Calculated properties

NaInGeSe4 (P21) by the study of doping limits (r2SCAN+rVV10, against HSE06's band edges) -> lowest Fermi level attainable by p-type doping, referenced to the VBM 1.16 eV
InAsO4 (Pbcn) by the study of doping limits (r2SCAN, against HSE06's band edges) -> lowest Fermi level attainable by p-type doping, referenced to the VBM 1.23 eV, CBM energy minus n-type Fermi-level pinning energy -0.99 eV